DFT results

We ran r²SCAN on MgHg2ZnS4 in R3m and found that its conduction-band effective mass is 0.12 m₀.
When a two-dimensional (2D) nanosheet of In2SSe2 in C2/m (1 layer) is calculated with r2SCAN+D3(BJ), the calculated direct band gap is 2.024 eV.
When Ge2Mg4PdPt(11-20) in P-6m2 (4.4 Å film) is calculated with optB88-vdW, the electronic density of states near the Fermi level (within about 0.2 eV) is 0.463 states/eV per atom.
We ran mBEEF on a (100) slab of AgAlZr (about 11 Å thick) and found that its electronic density of states near the Fermi level (within about 0.2 eV) is 0.699 states/eV per atom.
We ran GGA-PBEsol on a (0001) slab of lutetium oxide (Lu2O3) in R-3c (7.4 Å film) and found that its CBM depth below vacuum is 1.56 eV. Measurements on Lu2O3 (Ia-3) find an electron affinity of 2 eV.
When MoNb6Sn in Pm-3 is calculated with r2SCAN+D3(BJ), the electronic density of states near the Fermi level (within about 0.4 eV) is 0.684 states/eV per atom.
We ran r2SCAN+rVV10 on a boron atom occupying a sulfur lattice site in sulfur trioxide (SO3) in P21/c (1 in 8) and found that its cell length a is 6.021 Å, its b lattice parameter is 4.039 Å, its lattice parameter c is 8.775 Å, its average of the 2 shortest interatomic distances from the doping site is 1.443 Å and its relative change in volume per atom is -1.332 %.
We ran GGA-PBEsol on InPt3(0001) in P63/mmc (6.9 Å film) (remark: doubtful) and found that its electronic density of states near the Fermi level (within about 0.2 eV) is 1.130 states/eV per atom.
We ran r²SCAN on a tungsten atom occupying a chromium lattice site in hexagonal dichromium nitride (1 in 18) and found that its substitutional energy is 0.42 eV.
We ran vdW-DF on PdRuTi4 in P4/mmm and found that its electronic density of states near the Fermi level (within about 0.2 eV) is 0.721 states/eV per atom.
When La2Pd2Pt(100) in Immm (12.4 Å film) is calculated with rev-vdW-DF2 (remark: doubtful: it includes the strain energy of another functional's geometry), the surface energy per unit area is 1.36 J m-2.
We ran r2SCAN+rVV10 on Br2HK(11-20) in P63/mmc (12.8 Å film) and found that its calculated direct band gap is 5.099 eV.